gaseous dimethyl sulfide (Me2S), S atom (bonded to 2 C), single molecule in vacuum by r2SCAN on r2SCAN+rVV10 geometries → Bader effective charge of sulfur in the ground state 0.01 e, Bader atomic charge q(S) in the core-hole final state, hole charge counted 0.06 e